Calculated properties

* Ga₂AlAs₃ (Cm, no. 8): MACE-MPA-0 (machine-learned potential) lowest q = 0 optical phonon frequency ν_opt (minus sign if imaginary) 65.31 1/cm
* Cd2AsBr (R-3m): MACE-MPA-0 (machine-learned potential) lowest q = 0 optical phonon frequency ν_opt (minus sign if imaginary) -43.52 1/cm
* As₂Te₃ (arsenic telluride) (C2/m, no. 12): PBE+D3(BJ) lowest q = 0 optical phonon frequency ν_opt (minus sign if imaginary) 47.45 1/cm
* Al₆PAs₅ (P3m1, no. 156): MACE-MPA-0 (machine-learned potential) lowest q = 0 optical phonon frequency ν_opt (minus sign if imaginary) 45.52 1/cm
* hexagonal close-packed yttrium: GGA-PBEsol lowest q = 0 optical phonon frequency ν_opt (minus sign if imaginary) 88.22 1/cm
* Pt₃Hg (Pm-3m, no. 221): DFT-LDA lowest q = 0 optical phonon frequency ν_opt (minus sign if imaginary) 106.7 1/cm
* LaLuO₃ (lanthanum lutetium oxide) (P3m1, no. 156), +2.4% (0001) biaxial strain: GGA-PBE lowest q = 0 optical phonon frequency ν_opt (minus sign if imaginary) 92.19 1/cm
* MnFe₂Co (P-6m2, no. 187): MACE-MPA-0 (machine-learned potential) lowest q = 0 optical phonon frequency ν_opt (minus sign if imaginary) 86.81 1/cm